DFT results

crystal & case & theory & remark & initial-state O 1s binding-energy shift (relative to its element's mean in the defect-free film) [eV] & initial-state O 1s binding-energy shift (relative to the same atom without the defect) [eV] \\
\hline
amorphous InGaZnO4 & O atom (bonded to 3 In and 1 Ga; 3.80 Å from the defect) at an O vacancy (charge 0; the missing O was bonded to 1 In, 1 Ga and 1 Zn; nearest metals Ga at 1.8 Å, In at 2.1 Å, Zn at 2.4 Å, Ga at 2.8 Å and Ga at 3.2 Å) & r2SCAN & not checked against measurements; a learned potential made the glass; it may ionize in a larger cell; with the core hole its sign may differ & 0.19 & -0.06 \\